Calculations on trigonal ordered ZnSe0.5S0.5 [P3m1, trigonal] (+2% uniaxial strain along [11-20]) with PBEsol yield a static εr of 10.
Experimentally, PbTiO3 (P4mm) has a static permittivity of 200 (ceramic, approximate). Calculations on tetragonal PbTiO3 with PBEsol yield a static εr of 77.
With r²SCAN+D3(BJ)-ATM, we obtain for monoclinic La2Si2O7 [P2_1/m, monoclinic] a static εr of 11.
With PBE, we obtain for rhombohedral Sc2LuAlO6 [R3, rhombohedral] a static εr of 19.
With PBE, we obtain for MgZn3O4 [I-42m] (-0.75% biaxial strain in the (001) plane) (remark: doubtful) a static εr of 9.
With PBEsol, we obtain for orthorhombic ordered Ge0.5Si0.5O2 [Cmmm, orthorhombic] (+2% uniaxial strain along [100]) a static εr of 13.
With PBE, we obtain for trigonal TiSi5C6 [P3m1, trigonal] (remark: doubtful) a static εr of 14.
With PBEsol, we obtain for orthorhombic Mg3SSeTe [Imm2, orthorhombic] a static εr of 8.
In the lab, ZrSiO4 (phase not stated) shows a static permittivity of 12 (293 K). With PBEsol, we obtain for reidite (ZrSiO4) [I4_1/a, tetragonal] a static εr of 16.
Calculations on tetragonal ordered Al0.5Ga0.5P [P-4m2, tetragonal] with LDA yield a static εr of 12.
With PBE+D3(BJ), we obtain for 2H-WSSe (+2% biaxial strain in the (0001) plane) a static εr of 13.
With PBE, we obtain for trigonal YScAlN3 [P3m1, trigonal] (remark: doubtful) a static εr of 44.
Calculations on α-NaH2N [Fddd] (+1.5% uniaxial strain along [001]) with PBEsol yield a static εr of 5.
Calculations on cubic BeY3PS4 [P-43m, cubic] (on the lattice of BeSc3PS4) with PBE yield a static εr of 11.
With PBEsol, we obtain for GeHf5N8 [F-43m] (remark: doubtful) a static εr of 61.
Calculations on monoclinic Sc4In3N7 [C2/m, monoclinic] (+2% uniaxial strain along [010]) with PBE yield a static εr of 60.